Computed values

crystal & symmetry & case & theory & remark & result \\
\hline
amorphous In-Ga-Zn-O (In:Ga:Zn = 3:2:1) & - & In atom (bonded to 6 O; 3.22 Å from the defect) at an O vacancy holding one H (charge -1; as H on metal; the missing O was bonded to 2 In and 1 Ga; nearest metals Ga at 1.7 Å, In at 1.8 Å, In at 2.2 Å, Ga at 3.1 Å and Ga at 3.4 Å) & DFT (r2SCAN) & such values missed their lab check, which had only other elements; a learned potential made the glass; it may ionize in a larger cell; metals trap two of the electrons, and in HSE06 such forms are almost never as stable as charge +1 & quadrupole coupling constant C_Q of ¹¹⁵In -241 MHz; η (EFG) 0.39 \\
cubic CeO2 & Fm-3m & fluorite structure, (001)[100] shear, other stress components relaxed & DFT (r2SCAN) & not checked against measurements; in r2SCAN an instability sets in before the peak & engineering shear strain at peak shear stress 42 % \\
α-Ga2O3 & R-3c & Ca incorporated on the Ga sublattice & hybrid DFT (HSE06) & the carriers may be the host's own; a charge may not be stable; the host's gap may be too narrow; not checked against measurements & trap level Et − Ev (2+/+) 0.38 eV; trap depth Ec − Et (2+/+) 4.26 eV \\
amorphous In-Ga-Zn oxide (In:Ga:Zn = 4:1:1) & - & O atom (bonded to 4 In; 3.75 Å from the defect) at interstitial H (charge -1; as a hydroxyl; nearest metals In at 2.5 Å, In at 2.7 Å, In at 2.8 Å, In at 3.2 Å and In at 3.3 Å) & HSE06 on r2SCAN geometries & such values missed their lab check; a learned potential made the glass; metals trap two of the electrons, and in HSE06 such forms are almost never as stable as charge +1; includes a lasting rearrangement of the glass & electric quadrupole coupling constant C_Q of the O-17 nucleus 1.25 MHz \\